compound & symmetry & method & ε$_{inf}$ & frequency of the lowest-lying optical mode [cm-1] & maximum phonon frequency ω$_{max}$ at Γ (with NAC) [cm-1] & inverse effective dielectric constant (1/ε$_∞$ − 1/ε_0) \\
\hline
NaLiSO$_4$ (sodium lithium sulfate) & P1 & DFT-r2SCAN & 2.21 & 68 & 1225 & 0.308 \\